Q: What does r2SCAN+rVV10 give for Ni(Cd) in CdIn₂O₄ (space group I4₁/amd) (on 1 of 4 sublattice sites) (remark: doubtful: the run may have ended in a false, metastable or unconverged electronic or spin state)?
A: The net spin magnetization integrated over the cell is 2.074 Bohr magnetons and the maximum atom-resolved spin moment is 1.682 Bohr magnetons.

Task: estimate the HSE06 result for a vanadium dopant on an Ir site in IrO₂ (space group P4₂/mnm) (on 1 of 8 sublattice sites) (remark: doubtful: the run may have ended in a false, metastable or unconverged electronic or spin state).
Answer: net spin magnetization integrated over the cell 0.048 Bohr magnetons